Q: What does r2SCAN give for KCuP2S5 [P21/c]?
A: The electrons per atom (filled shells, K 3p) is 6.0, the band centre from the valence band top (filled shells, K 3p) is -13.62 eV, the electrons per atom (filled shells, Cu 3d) is 9.8, the band centre from the valence band top (filled shells, Cu 3d) is -1.35 eV, the electrons per atom (filled shells, P 3p) is 2.9 and the electrons per atom (filled shells, S 3p) is 4.6.

Task: estimate the r2SCAN result for IrAgIn4 [I4/mcm].
Answer: electrons per atom (filled shells, In 5p) 2.0 and band centre from the Fermi level (filled shells, In 5p) -3.60 eV

Q: What does r2SCAN give for TmTaO4 [P2/c]?
A: The electrons per atom (filled shells, Tm 5d) is 1.1, the band centre from the valence band top (filled shells, Tm 5d) is -2.93 eV, the electrons per atom (filled shells, Ta 5d) is 2.3, the band centre from the valence band top (filled shells, Ta 5d) is -3.57 eV, the electrons per atom (filled shells, O 2p) is 4.9 and the band centre from the valence band top (filled shells, O 2p) is -2.22 eV.

Q: What does r2SCAN give for Sc4GeAsS2 [P2/m]?
A: The electrons per atom (filled shells, As 4s) is 1.6, the band centre from the Fermi level (filled shells, As 4s) is -11.49 eV, the electrons per atom (filled shells, As 4p) is 4.1, the band centre from the Fermi level (filled shells, As 4p) is -3.27 eV, the electrons per atom (filled shells, S 3p) is 4.8 and the band centre from the Fermi level (filled shells, S 3p) is -5.13 eV.

Q: What does r2SCAN give for CaScTiPt2 [I-4m2]?
A: The electrons per atom (filled shells, Sc 3d) is 1.9, the band centre from the Fermi level (filled shells, Sc 3d) is -2.44 eV, the electrons per atom (filled shells, Ti 3d) is 2.9, the band centre from the Fermi level (filled shells, Ti 3d) is -1.91 eV, the electrons per atom (filled shells, Pt 5d) is 9.0 and the band centre from the Fermi level (filled shells, Pt 5d) is -3.99 eV.

Q: What does r2SCAN give for ThZn3Ga [I4mm]?
A: The electrons per atom (filled shells, Th 6d) is 3.4, the band centre from the Fermi level (filled shells, Th 6d) is -2.28 eV, the electrons per atom (filled shells, Th 5f) is 0.5, the band centre from the Fermi level (filled shells, Th 5f) is -1.59 eV, the electrons per atom (filled shells, Zn 3d) is 9.9 and the band centre from the Fermi level (filled shells, Zn 3d) is -7.51 eV.

Task: estimate the r²SCAN+rVV10 result for Na2MgBr4 [Cmmm].
Answer: electrons per atom (filled shells, Br 4p) 5.7 and band centre from the valence band top (filled shells, Br 4p) -1.13 eV

Task: estimate the r2SCAN result for Ce(SH)2Br [P21/m].
Answer: electrons per atom (filled shells, Ce 5d) 1.6, electrons per atom (filled shells, Ce 4f) 1.2, band centre from the valence band top (filled shells, Ce 4f) -0.17 eV, electrons per atom (filled shells, H 1s) 0.5, band centre from the valence band top (filled shells, H 1s) -5.77 eV and electrons per atom (filled shells, S 3p) 4.6

Task: estimate the r2SCAN result for Ti3S4 [P63/m].
Answer: electrons per atom (filled shells, Ti 3d) 2.9, band centre from the Fermi level (filled shells, Ti 3d) -2.83 eV, electrons per atom (filled shells, S 3p) 4.6 and band centre from the Fermi level (filled shells, S 3p) -4.44 eV

Task: estimate the r2SCAN result for HfZr2As2 [P4/mbm].
Answer: electrons per atom (filled shells, Hf 5d) 3.1, band centre from the Fermi level (filled shells, Hf 5d) -2.32 eV, electrons per atom (filled shells, Zr 4d) 3.2, band centre from the Fermi level (filled shells, Zr 4d) -2.72 eV, electrons per atom (filled shells, As 4s) 1.5 and band centre from the Fermi level (filled shells, As 4s) -12.31 eV

Q: What does r2SCAN give for Sr6Ga2Bi [Immm]?
A: The electrons per atom (filled shells, Ga 4s) is 1.6, the band centre from the Fermi level (filled shells, Ga 4s) is -5.62 eV, the electrons per atom (filled shells, Ga 4p) is 3.3, the band centre from the Fermi level (filled shells, Ga 4p) is -1.02 eV, the electrons per atom (filled shells, Bi 6s) is 1.9 and the band centre from the Fermi level (filled shells, Bi 6s) is -10.72 eV.

Q: What does r2SCAN give for YNi2Ga [Pmma]?
A: The electrons per atom (filled shells, Ga 4p) is 2.4 and the band centre from the Fermi level (filled shells, Ga 4p) is -2.84 eV.

Task: estimate the r2SCAN result for Ti2Fe3Ge2 [R3m].
Answer: electrons per atom (filled shells, Ti 3d) 2.9, band centre from the Fermi level (filled shells, Ti 3d) -2.01 eV, electrons per atom (filled shells, Fe 3d) 7.0, band centre from the Fermi level (filled shells, Fe 3d) -1.95 eV, electrons per atom (filled shells, Ge 4s) 1.4 and band centre from the Fermi level (filled shells, Ge 4s) -9.60 eV

Q: What does r2SCAN give for ZrCoSi3 [Cmmm]?
A: The electrons per atom (filled shells, Zr 4d) is 3.2, the band centre from the Fermi level (filled shells, Zr 4d) is -2.75 eV, the electrons per atom (filled shells, Co 3d) is 8.1, the band centre from the Fermi level (filled shells, Co 3d) is -2.27 eV, the electrons per atom (filled shells, Si 3p) is 2.8 and the band centre from the Fermi level (filled shells, Si 3p) is -4.22 eV.

Q: What does r²SCAN+U give for TlCa2PuBr8 [P2/m]?
A: The electrons per atom (filled shells, Tl 6s) is 2.0, the band centre from the valence band top (filled shells, Tl 6s) is -3.33 eV, the electrons per atom (filled shells, Tl 6p) is 0.8, the electrons per atom (filled shells, Pu 6d) is 1.8, the electrons per atom (filled shells, Pu 5f) is 5.2 and the band centre from the valence band top (filled shells, Pu 5f) is -0.94 eV.

Q: What does r²SCAN+U give for K2Mn2(P2O7)F2 [Pbcn]?
A: The electrons per atom (filled shells, O 2p) is 5.1, the band centre from the valence band top (filled shells, O 2p) is -4.26 eV, the electrons per atom (filled shells, F 2p) is 5.7 and the band centre from the valence band top (filled shells, F 2p) is -4.47 eV.

Q: What does r²SCAN+rVV10 give for N2H7I [Pbcn]?
A: The electrons per atom (filled shells, N 2p) is 4.3, the band centre from the valence band top (filled shells, N 2p) is -6.25 eV, the electrons per atom (filled shells, H 1s) is 0.5, the band centre from the valence band top (filled shells, H 1s) is -7.04 eV, the electrons per atom (filled shells, I 5p) is 5.7 and the band centre from the valence band top (filled shells, I 5p) is -0.35 eV.

Q: What does r²SCAN+rVV10 give for AuSnSe2 [R-3m]?
A: The electrons per atom (filled shells, Au 5d) is 9.6, the band centre from the Fermi level (filled shells, Au 5d) is -3.65 eV, the electrons per atom (filled shells, Sn 5s) is 1.6, the band centre from the Fermi level (filled shells, Sn 5s) is -6.78 eV, the electrons per atom (filled shells, Sn 5p) is 1.9 and the electrons per atom (filled shells, Se 4p) is 4.5.

Task: estimate the r2SCAN result for BaMg2Al2 [I4/mmm].
Answer: electrons per atom (filled shells, Ba 5p) 6.0, band centre from the Fermi level (filled shells, Ba 5p) -13.47 eV, electrons per atom (filled shells, Al 3p) 3.2 and band centre from the Fermi level (filled shells, Al 3p) -1.47 eV

Q: What does r2SCAN give for Rb4RhO4 [I4/m]?
A: The electrons per atom (filled shells, Rb 4p) is 5.9, the band centre from the valence band top (filled shells, Rb 4p) is -10.75 eV, the electrons per atom (filled shells, Rh 4d) is 7.0, the band centre from the valence band top (filled shells, Rh 4d) is -3.29 eV, the electrons per atom (filled shells, O 2p) is 5.1 and the band centre from the valence band top (filled shells, O 2p) is -2.00 eV.

Task: estimate the r2SCAN result for Pd6Si2B [P-62m].
Answer: electrons per atom (filled shells, Pd 4d) 9.2, band centre from the Fermi level (filled shells, Pd 4d) -3.46 eV, electrons per atom (filled shells, Si 3p) 2.7, band centre from the Fermi level (filled shells, Si 3p) -4.46 eV, electrons per atom (filled shells, B 2p) 2.4 and band centre from the Fermi level (filled shells, B 2p) -4.43 eV

Q: What does r²SCAN+U give for La2MgCrO6 [C2/m]?
A: The electrons per atom (filled shells, La 5d) is 1.1, the band centre from the valence band top (filled shells, La 5d) is -3.09 eV, the electrons per atom (filled shells, La 4f) is 0.2, the band centre from the valence band top (filled shells, La 4f) is -2.17 eV, the electrons per atom (filled shells, Cr 3d) is 3.9 and the band centre from the valence band top (filled shells, Cr 3d) is -3.10 eV.

Task: estimate the r2SCAN result for PoF4 [I41/amd].
Answer: electrons per atom (filled shells, Po 6p) 1.2, band centre from the valence band top (filled shells, Po 6p) -4.69 eV, electrons per atom (filled shells, F 2p) 5.6 and band centre from the valence band top (filled shells, F 2p) -2.53 eV

Task: estimate the r²SCAN+U result for NiPdTeO6 [P42nm].
Answer: electrons per atom (filled shells, Te 5p) 1.3, band centre from the valence band top (filled shells, Te 5p) -6.09 eV, electrons per atom (filled shells, O 2p) 5.0 and band centre from the valence band top (filled shells, O 2p) -3.34 eV

Q: What does r²SCAN+U give for CoRhAsO6 [P-31c]?
A: The electrons per atom (filled shells, As 4p) is 1.1, the band centre from the Fermi level (filled shells, As 4p) is -6.41 eV, the electrons per atom (filled shells, O 2p) is 4.9 and the band centre from the Fermi level (filled shells, O 2p) is -3.80 eV.

Task: estimate the r2SCAN result for Ti2Pd2In [P4/mbm].
Answer: electrons per atom (filled shells, Ti 3d) 2.8, band centre from the Fermi level (filled shells, Ti 3d) -2.05 eV, electrons per atom (filled shells, Pd 4d) 9.2, band centre from the Fermi level (filled shells, Pd 4d) -4.08 eV, electrons per atom (filled shells, In 5s) 1.2 and band centre from the Fermi level (filled shells, In 5s) -6.12 eV

Task: estimate the r2SCAN result for CoCu14Al [Amm2].
Answer: electrons per atom (filled shells, Co 3d) 7.9, band centre from the Fermi level (filled shells, Co 3d) -2.18 eV, electrons per atom (filled shells, Cu 3d) 9.8, band centre from the Fermi level (filled shells, Cu 3d) -3.11 eV, electrons per atom (filled shells, Al 3p) 2.8 and band centre from the Fermi level (filled shells, Al 3p) -4.24 eV

Task: estimate the r2SCAN result for Zr2Pt9Bi [P4/mmm].
Answer: electrons per atom (filled shells, Bi 6p) 3.0 and band centre from the Fermi level (filled shells, Bi 6p) -5.38 eV

Q: What does r²SCAN+rVV10 give for K2SrCdBi2 [Pmc21]?
A: The electrons per atom (filled shells, K 3p) is 6.0, the band centre from the valence band top (filled shells, K 3p) is -15.16 eV, the electrons per atom (filled shells, Cd 4d) is 10, the band centre from the valence band top (filled shells, Cd 4d) is -8.76 eV, the electrons per atom (filled shells, Bi 6s) is 1.8 and the band centre from the valence band top (filled shells, Bi 6s) is -10.22 eV.

Q: What does r2SCAN give for Sr2Zn3Ga4Ge [P-4m2]?
A: The electrons per atom (filled shells, Ge 4s) is 1.4, the band centre from the Fermi level (filled shells, Ge 4s) is -8.64 eV, the electrons per atom (filled shells, Ge 4p) is 3.0 and the band centre from the Fermi level (filled shells, Ge 4p) is -3.63 eV.

Q: What does r²SCAN+rVV10 give for C14H13N3O2S [P-1]?
A: The electrons per atom (filled shells, N 2p) is 3.2, the band centre from the valence band top (filled shells, N 2p) is -4.87 eV, the electrons per atom (filled shells, S 3p) is 3.8 and the band centre from the valence band top (filled shells, S 3p) is -4.28 eV.

Task: estimate the r2SCAN result for La2Sn5 [Cmmm].
Answer: electrons per atom (filled shells, Sn 5p) 2.4 and band centre from the Fermi level (filled shells, Sn 5p) -2.45 eV